Formula & Symmetry & Theory & Result \\
\hline
Cl6Pb2RbTl & No. 146 & AM05 & calculated bandgap energy 2.77 eV \\
Nb5Mo & Cmmm & TM & D(E) averaged from about 0.4 eV below to about 0.4 eV above EF 1.213 states/eV per atom \\